La₃Mn₅ZrO₁₄ (lanthanum manganese zirconium oxide) [P321]
functional: PBE+U
formation energy: -2.75 eV/atom

InVP₂I₂ [P-6m2]
functional: PBE+D3(BJ)
volume: 25.1 Å³/atom